Simulation summary

| compound | symmetry | system | method | remark | result |
|---|---|---|---|---|---|
| Ni48Al12O40 in the amorphous state | - | melt-quench structure, spins initialised parallel | PBEsol | its elements have begun to separate, so it may depend on the cell's size; a learned potential made the glass | Ni share of the Fermi-level PDOS (approx.) 92 %; Al share of the Fermi-level PDOS (approx.) 0.0 %; O share of the Fermi-level PDOS (approx.) 8 % |
| Ir | Fm-3m | zinc atoms randomly occupying iridium lattice sites, 2.9 defects per 100 lattice sites | r²SCAN on PBEsol geometries | - | approx. Ir share of PDOS(E_F) 100 %; approx. Zn share of PDOS(E_F) 0.0 % |
| CuAl | C2/m | nitrogen atoms randomly occupying copper lattice sites, defect-to-lattice-site ratio 6.0:100, corresponding to 12% of the copper positions | r²SCAN on PBEsol geometries | the lattice partly rebuilt itself on relaxing | approx. Al share of PDOS(E_F) 26 %; approx. Cu share of PDOS(E_F) 68 %; approx. N share of PDOS(E_F) 7 % |
| W | Im-3m | copper atoms randomly occupying tungsten lattice sites, 6.0 defects per 100 lattice sites | r²SCAN on PBEsol geometries | - | approx. W share of PDOS(E_F) 95 %; approx. Cu share of PDOS(E_F) 5 % |